Calculated properties

rhombohedral Rb<sub>3</sub>K<sub>2</sub>AuBi<sub>2</sub> [R-3m, rhombohedral] | HSE06 hybrid DFT | theoretical band-gap energy 0.9 eV
rhombohedral Ag<sub>6</sub>ZrF<sub>12</sub> [R-3, rhombohedral] | r2SCAN meta-GGA | average Bader charge of Ag 0.98 e | average Bader charge of Zr 2.87 e | average Bader charge of F -0.73 e